Calculated properties

formula & space group & system & functional & result \\
\hline
Nb5N6 & P63/mcm, No. 193 & (10-10) biaxial strain, ε = -0.8% & MACE-MPA-0 (machine-learned potential) & E_strain 2.356 meV/atom; half-trace of the in-plane stress tensor (compression negative) -4.213 GPa \\
AlScN2 & P4/mmm, No. 123 & (110) biaxial strain, ε = +1.6% & GGA-PBE & E_strain 6.275 meV/atom; half-trace of the in-plane stress tensor (compression negative) 6.128 GPa \\
MoSeTe & - & 2D form, under an in-plane biaxial strain of +4.8% & LDA & E_strain 56.45 meV/atom; mean in-plane stress (σ_xx + σ_yy)/2 (negative in compression) 5.173 N/m \\
In4SbP3 & P-43m & +1.5% biaxial strain in the (001) plane & GGA-PBEsol & E_strain 2.859 meV/atom; half-trace of the in-plane stress tensor (compression negative) 1.114 GPa \\
Hf2SrBaO6 & P4/mmm, No. 123 & (110) biaxial strain, ε = +1.5% & PET-OMAD-S (machine-learned potential) & E_strain 6.155 meV/atom; half-trace of the in-plane stress tensor (compression negative) 4.568 GPa \\
SiGe3 & P3m1, No. 156 & (0001) biaxial strain, ε = -1.5% & GGA-PBE & E_strain 5.727 meV/atom; half-trace of the in-plane stress tensor (compression negative) -2.747 GPa \\
NiPt2Co & Cmmm, No. 65 & (010) biaxial strain, ε = -1% & PET-OMat-S (machine-learned potential) & E_strain 2.423 meV/atom; half-trace of the in-plane stress tensor (compression negative) -2.969 GPa \\
Pb3ZrTi2O9 & Pmm2 & +1% biaxial strain in the (010) plane & r²SCAN & E_strain 1.149 meV/atom; half-trace of the in-plane stress tensor (compression negative) 1.629 GPa \\